compound & functional & result \\
\hline
SnSb2Te4 on Sb2Te2Se & r²SCAN+rVV10 with HSE06 band edges & conduction-band edge of SnSb2Te4 above that of Sb2Te2Se -0.075 eV \\
CuZn(110) contact to 1L SnS & r²SCAN+rVV10 & unrelaxed separation energy per unit area 0.816 J/m2; interfacial spacing 2.642 Å; work function Φ of the contact 4.840 eV; vacuum-level shift ΔE_vac upon sheet adsorption -0.613 eV \\